[r2SCAN+U] monoclinic CuAg₂Cs₃F₉ (C2/m, no. 12): maximum local spin magnetic moment μ_spin within a sphere = 0.80 μB
[DFT-r2SCAN] ZnCm2(SO4)2(TeO3)2 (P-1): maximum local spin magnetic moment μ_spin within a sphere = 6.43 μB
[r2SCAN+U] tetragonal manganese tantalate (MnTa₂O₆) (P4₂/mnm, no. 136): maximum local spin magnetic moment μ_spin within a sphere = 4.20 μB, energy of the lowest competing magnetic order relative to the lowest altermagnetic order = -4.5 meV per magnetic atom
[DFT-r2SCAN] tetragonal CoVTi₂ (P4/mmm, no. 123): maximum local spin magnetic moment μ_spin within a sphere = 1.85 μB
[DFT-r2SCAN] tetragonal RuCo₄Sc₅ (P4/mmm, no. 123): maximum local spin magnetic moment μ_spin within a sphere = 1.21 μB
[r2SCAN+U] triclinic Cu₂AgRb₃F₉ (P1̄, no. 2): maximum local spin magnetic moment μ_spin within a sphere = 0.79 μB
[r2SCAN+rVV10] monoclinic PuPbRb₂Te₄ (P2/m, no. 10): maximum local spin magnetic moment μ_spin within a sphere = 4.60 μB
[DFT-r2SCAN] orthorhombic AlFe₂VB₄ (Pmmm, no. 47): maximum local spin magnetic moment μ_spin within a sphere = 1.53 μB
[r2SCAN+rVV10] rhombohedral LiCmTe₂ (R3̄m, no. 166): maximum local spin magnetic moment μ_spin within a sphere = 6.83 μB
[r2SCAN+U] trigonal Np₂PbRb₃O₉ (P3̄m1, no. 164): maximum local spin magnetic moment μ_spin within a sphere = 1.25 μB
[DFT-r2SCAN] Sc2MgBi (P4/mmm): maximum local spin magnetic moment μ_spin within a sphere = 0.46 μB
[DFT-r2SCAN] tetragonal PdCoLa₂N (P4/mmm, no. 123): maximum local spin magnetic moment μ_spin within a sphere = 1.40 μB